{"formula": "Ca2LaIr", "sg": "Cmcm, #63", "xc": "vdW-DF-cx", "crystallographic density D_x [g/cm³]": 5.71, "decomposition energy ΔE_d (compound minus competing phases) [meV per atom]": 13, "DOS at the Fermi level [per eV per atom]": 0.50}